{"compound": "reaction Ti(N(CH3)2)4(g) + 13 AlH(CH3)2(g) → Al3Ti(s) + 4 Al(N(CH3)2)(CH3)2(g) + 6 Al(CH3)3(g) + 13/2 H2(g)", "method": "optB88-vdW//rev-vdW-DF2", "remark": "this method missed its lab check, putting depositions too far uphill", "reaction energy without zero-point or thermal corrections [eV]": -6.65, "thermodynamic driving force as ΔG of reaction at 200 °C, each gas at 1 bar [eV]": -6.33, "thermodynamic driving force as ΔG of reaction at 300 °C, each gas at 1 bar [eV]": -6.34, "thermodynamic driving force as ΔG of reaction at 400 °C, each gas at 1 bar [eV]": -6.34}
{"compound": "reaction Mo(PhEt)2(g) + 32/3 O3(g) → Mo(s) + 16 CO2(g) + 10 H2(g)", "system": "PhEt: ethylbenzene", "method": "optB88-vdW//rev-vdW-DF2", "remark": "this method missed its lab check, putting depositions too far uphill", "reaction energy without zero-point or thermal corrections [eV]": -77.18, "thermodynamic driving force as ΔG of reaction at 200 °C, each gas at 1 bar [eV]": -87.22, "thermodynamic driving force as ΔG of reaction at 300 °C, each gas at 1 bar [eV]": -89.04, "thermodynamic driving force as ΔG of reaction at 400 °C, each gas at 1 bar [eV]": -90.87}
{"compound": "reaction 8 Al(CH3CH(CH2)CH3)3(g) + TaI5(g) → Al3Ta(s) + 5 Al(CH3CH(CH2)CH3)2I(g) + 14 CH3C(CH2)CH3(g) + 7 H2(g)", "method": "r²SCAN+rVV10//rev-vdW-DF2", "remark": "this method missed its lab check, putting depositions too far uphill", "reaction energy without zero-point or thermal corrections [eV]": 7.29, "thermodynamic driving force as ΔG of reaction at 200 °C, each gas at 1 bar [eV]": -6.88, "thermodynamic driving force as ΔG of reaction at 300 °C, each gas at 1 bar [eV]": -9.42, "thermodynamic driving force as ΔG of reaction at 400 °C, each gas at 1 bar [eV]": -11.96}
{"compound": "reaction Ru(dmbd)(CO)3(g) + 3 HCHO(g) → Ru(s) + CH3CCH(g) + 3 C2H4(g) + 3 CO2(g)", "system": "dmbd: 2,3-dimethylbutadiene", "method": "RPBE//rev-vdW-DF2", "remark": "this method missed its lab check, putting depositions too far uphill", "reaction energy without zero-point or thermal corrections [eV]": -1.00, "thermodynamic driving force as ΔG of reaction at 200 °C, each gas at 1 bar [eV]": -2.99, "thermodynamic driving force as ΔG of reaction at 300 °C, each gas at 1 bar [eV]": -3.39, "thermodynamic driving force as ΔG of reaction at 400 °C, each gas at 1 bar [eV]": -3.78}
{"compound": "reaction IrCp(CO)2(g) + 1/2 CH3CH(CH3)OH(g) → Ir(s) + CpH(g) + 1/2 CH3C(CH2)OH(g) + 2 CO(g)", "method": "optB88-vdW//rev-vdW-DF2", "remark": "this method missed its lab check, putting depositions too far uphill", "reaction energy without zero-point or thermal corrections [eV]": 1.71, "thermodynamic driving force as ΔG of reaction at 200 °C, each gas at 1 bar [eV]": 0.15, "thermodynamic driving force as ΔG of reaction at 300 °C, each gas at 1 bar [eV]": -0.14, "thermodynamic driving force as ΔG of reaction at 400 °C, each gas at 1 bar [eV]": -0.43}
{"compound": "reaction 4 RhSi(s) + RhCp(CO)2(g) → Rh5Si3(s) + SiO2(s) + 23/4 C(s) + 5/4 CH4(g)", "method": "optB88-vdW//rev-vdW-DF2", "remark": "this method missed its lab check, putting depositions too far uphill", "reaction energy without zero-point or thermal corrections [eV]": -8.09, "thermodynamic driving force as ΔG of reaction at 200 °C, each gas at 1 bar [eV]": -7.65, "thermodynamic driving force as ΔG of reaction at 300 °C, each gas at 1 bar [eV]": -7.57, "thermodynamic driving force as ΔG of reaction at 400 °C, each gas at 1 bar [eV]": -7.48}
{"compound": "reaction 17 NiSi(s) + Ni(CH2CHCH2)Cp(g) → 9 Ni2Si(s) + 8 SiC(s) + 5 H2(g)", "method": "rev-vdW-DF2", "remark": "this method missed its lab check, putting depositions too far uphill", "reaction energy without zero-point or thermal corrections [eV]": -3.74, "thermodynamic driving force as ΔG of reaction at 200 °C, each gas at 1 bar [eV]": -6.49, "thermodynamic driving force as ΔG of reaction at 300 °C, each gas at 1 bar [eV]": -6.87, "thermodynamic driving force as ΔG of reaction at 400 °C, each gas at 1 bar [eV]": -7.23}
{"compound": "the reaction 2 RuCp2(g) + 3 SiHCl3(g) + 13 H2(g) → Ru2Si3(s) + 10 C2H4(g) + 9 HCl(g)", "method": "optB88-vdW//rev-vdW-DF2", "remark": "this method missed its lab check, putting depositions too far uphill", "reaction energy without zero-point or thermal corrections [eV]": 3.57, "thermodynamic driving force as ΔG of reaction at 200 °C, each gas at 1 bar [eV]": 2.43, "thermodynamic driving force as ΔG of reaction at 300 °C, each gas at 1 bar [eV]": 1.91, "thermodynamic driving force as ΔG of reaction at 400 °C, each gas at 1 bar [eV]": 1.43}
{"compound": "reaction 3 Mo(PF3)6(g) + 2 Si2Cl6(g) → Mo3Si(s) + 3 SiCl4(g) + 18 PF3(g)", "method": "RPBE//rev-vdW-DF2", "remark": "this method missed its lab check, putting depositions too far uphill", "reaction energy without zero-point or thermal corrections [eV]": 4.07, "thermodynamic driving force as ΔG of reaction at 200 °C, each gas at 1 bar [eV]": -9.64, "thermodynamic driving force as ΔG of reaction at 300 °C, each gas at 1 bar [eV]": -12.21, "thermodynamic driving force as ΔG of reaction at 400 °C, each gas at 1 bar [eV]": -14.73}
{"compound": "reaction 1/4 NiSi(s) + SiHCl3(g) → 1/4 NiSi2(s) + 3/4 SiCl4(g) + 1/2 H2(g)", "method": "rev-vdW-DF2", "remark": "not checked against measurements", "reaction energy without zero-point or thermal corrections [eV]": 0.00, "thermodynamic driving force as ΔG of reaction at 200 °C, each gas at 1 bar [eV]": -0.08, "thermodynamic driving force as ΔG of reaction at 300 °C, each gas at 1 bar [eV]": -0.09, "thermodynamic driving force as ΔG of reaction at 400 °C, each gas at 1 bar [eV]": -0.10}
{"compound": "net reaction W(C₆H₆)₂(g) + Si₂H₆(g) = WSi₂(s) + 6C₂H₂(g) + 3H₂(g)", "method": "rev-vdW-DF2", "remark": "this method missed its lab check, putting depositions too far uphill", "reaction energy without zero-point or thermal corrections [eV]": 10.31, "thermodynamic driving force as ΔG of reaction at 200 °C, each gas at 1 bar [eV]": 4.58, "thermodynamic driving force as ΔG of reaction at 300 °C, each gas at 1 bar [eV]": 3.52, "thermodynamic driving force as ΔG of reaction at 400 °C, each gas at 1 bar [eV]": 2.44}
{"compound": "reaction RuCp2(g) + AlH3(N(CH3)3)(g) → RuAl(s) + 2 CpH(g) + N(CH3)3(g) + 1/2 H2(g)", "method": "optB88-vdW//rev-vdW-DF2", "remark": "this method missed its lab check, putting depositions too far uphill", "reaction energy without zero-point or thermal corrections [eV]": -1.10, "thermodynamic driving force as ΔG of reaction at 200 °C, each gas at 1 bar [eV]": -2.17, "thermodynamic driving force as ΔG of reaction at 300 °C, each gas at 1 bar [eV]": -2.40, "thermodynamic driving force as ΔG of reaction at 400 °C, each gas at 1 bar [eV]": -2.63}